DFT results

| Formula | Method | Remark | Valence-band edge of the bottom layer above that of the top layer [eV] |
|---|---|---|---|
| 1L-MoSe2/1L-GaSe | r2SCAN+rVV10 with HSE06 band edges | this method failed a lab check: barrier for holes | -0.726 |
| 1L-PtS2/1L-ZrS2 | r2SCAN+rVV10 with HSE06 band edges | this method failed a lab check: barrier for holes | -0.0711 |
| 1L-SnS2/1L-Mo0.5W0.5Se2 | r2SCAN+rVV10 with HSE06 band edges | this method failed a lab check: barrier for holes | 1.91 |
| 1L-SnS/1L-InSe | r2SCAN+rVV10 with HSE06 band edges | this method failed a lab check: barrier for holes | -1.32 |
| PtSe2 on Cu2WS4 | r2SCAN+rVV10 with HSE06 band edges | this method failed a lab check: barrier for holes | -0.479 |
| 1L-PtTeS/1L-ZrS2 | r2SCAN+rVV10 with HSE06 band edges | this method failed a lab check: barrier for holes | -0.494 |
| AlOCl on SiH | r2SCAN+rVV10 with HSE06 band edges | this method failed a lab check: barrier for holes | 3.33 |
| 1L-Mo0.75W0.25Se2/1L-PtSSe | r2SCAN+rVV10 with HSE06 band edges | this method failed a lab check: barrier for holes | -0.451 |
| 1L-Mo0.25W0.75S2/1L-WSSe | r2SCAN+rVV10 with HSE06 band edges | this method failed a lab check: barrier for holes | 0.703 |
| 1L-Mg(OH)2/1L-arsenene | r2SCAN+rVV10 with HSE06 band edges | this method failed a lab check: barrier for holes | 0.0221 |
| MgBr2 on PtSSe | r2SCAN+rVV10 with HSE06 band edges | this method failed a lab check: barrier for holes | 2.08 |
| 1L-Cu2WS4/1L-WSeS | r2SCAN+rVV10 with HSE06 band edges | this method failed a lab check: barrier for holes | 0.427 |